Simulation summary

[LDA] 2 QL α-In2Se3 film (octahedral sides out, tetrahedral sides in) sheared from AcBbA BcCaB to AcBbA CaAbC stacking order, ε_biaxial = -2%, registry given bottom first, anions in caps (remark: not checked against measurements): 2D elastic stiffness constant C11 of the monolayer = 81.7 N/m, 2D elastic stiffness constant C12 of the monolayer = 34.3 N/m
[LDA] stack of two antiparallel HfSe2 monolayers slipping from the AbC AcB to the AbC BaC stacking sequence, out-of-plane pressure of 1 GPa, stacking labeled bottom to top, anions in uppercase (remark: not checked against measurements): 2D elastic stiffness constant C11 of the monolayer = 75.6 N/m, 2D elastic stiffness constant C12 of the monolayer = 14.1 N/m
[LDA] bilayer BN (0° twist, sliding from Ab Bc to Ab Ca), ε_biaxial = +1%, registry given bottom first, anions in caps (remark: not checked against measurements): 2D elastic stiffness constant C11 of the monolayer = 280.6 N/m, 2D elastic stiffness constant C12 of the monolayer = 58.6 N/m
[LDA] an antiparallel bilayer of SnSe2 sliding from AbC AcB to AbC BaC stacking, at -2% biaxial strain, sites lettered from the bottom, anions in capitals (remark: not checked against measurements): 2D elastic stiffness constant C11 of the monolayer = 78.7 N/m, 2D elastic stiffness constant C12 of the monolayer = 22.5 N/m
[LDA] stack of two antiparallel HfS2 monolayers slipping from the AbC AcB to the AbC BaC stacking sequence, ε_biaxial = -4%, registry given bottom first, anions in caps (remark: not checked against measurements): 2D elastic stiffness constant C11 of the monolayer = 109.2 N/m, 2D elastic stiffness constant C12 of the monolayer = 26.7 N/m
[LDA] 2L WSe2 (R-type, AbA BcB → AbA CaC sliding), out-of-plane pressure of 2 GPa, stacking labeled bottom to top, anions in uppercase (remark: not checked against measurements): 2D elastic stiffness constant C11 of the monolayer = 133.7 N/m, 2D elastic stiffness constant C12 of the monolayer = 23.4 N/m
[r2SCAN+rVV10] R-stacked bilayer H-MoTe2 along the AbA BcB → AbA CaC sliding path, stacking sequence read from the bottom up, capital letters denote anions (remark: not checked against measurements): 2D elastic stiffness constant C11 of the monolayer = 90.9 N/m, 2D elastic stiffness constant C12 of the monolayer = 20.8 N/m
[r2SCAN+rVV10] a parallel bilayer of MoS2 sliding from AbA BcB to AbA CaC stacking, under a vertical pressure of 8 GPa, sites lettered from the bottom, anions in capitals (remark: not checked against measurements): 2D elastic stiffness constant C11 of the monolayer = 144.5 N/m, 2D elastic stiffness constant C12 of the monolayer = 36.0 N/m
[r2SCAN+rVV10] an antiparallel bilayer of PtSe2 sliding from AbC AcB to AbC BaC stacking, under a vertical pressure of 4 GPa, sites lettered from the bottom, anions in capitals (remark: not checked against measurements): 2D elastic stiffness constant C11 of the monolayer = 81.9 N/m, 2D elastic stiffness constant C12 of the monolayer = 22.9 N/m
[LDA] parallel bilayer of WSi2N4 sliding from AbBcBbA BcCaCcB to AbBcBbA CaAbAaC stacking, stacking sequence read from the bottom up, capital letters denote anions (remark: not checked against measurements): 2D elastic stiffness constant C11 of the monolayer = 579.2 N/m, 2D elastic stiffness constant C12 of the monolayer = 169.4 N/m
[r2SCAN+rVV10] stack of two antiparallel SnS2 monolayers slipping from the AbC AcB to the AbC BaC stacking sequence, out-of-plane pressure of 4 GPa, stacking labeled bottom to top, anions in uppercase (remark: not checked against measurements): 2D elastic stiffness constant C11 of the monolayer = 81.4 N/m, 2D elastic stiffness constant C12 of the monolayer = 19.9 N/m
[r2SCAN+rVV10] stack of two antiparallel ZrSe2 monolayers slipping from the AbC AcB to the AbC BaC stacking sequence, out-of-plane pressure of 4 GPa, stacking labeled bottom to top, anions in uppercase (remark: not checked against measurements): 2D elastic stiffness constant C11 of the monolayer = 72.7 N/m, 2D elastic stiffness constant C12 of the monolayer = 13.8 N/m
[r2SCAN+rVV10] 2L MoSe2 (R-type, AbA BcB → AbA CaC sliding), out-of-plane pressure of 8 GPa, stacking labeled bottom to top, anions in uppercase (remark: not checked against measurements): 2D elastic stiffness constant C11 of the monolayer = 121.0 N/m, 2D elastic stiffness constant C12 of the monolayer = 28.0 N/m
[LDA] bilayer InSe (parallel, AbbA BccB → AbbA CaaC sliding), ε_biaxial = -2%, registry given bottom first, anions in caps (remark: not checked against measurements): 2D elastic stiffness constant C11 of the monolayer = 65.4 N/m, 2D elastic stiffness constant C12 of the monolayer = 21.0 N/m
[LDA] stack of two antiparallel PtS2 monolayers slipping from the AbC AcB to the AbC BaC stacking sequence, stacking sequence read from the bottom up, capital letters denote anions (remark: not checked against measurements): 2D elastic stiffness constant C11 of the monolayer = 89.9 N/m, 2D elastic stiffness constant C12 of the monolayer = 24.9 N/m